With HSE06@PBE, we obtain for Al1 Ga1 N2 (space group P3m1, trigonal) ((0001)-plane biaxial strain: -1%) a theoretical smallest direct gap of 4.281 eV.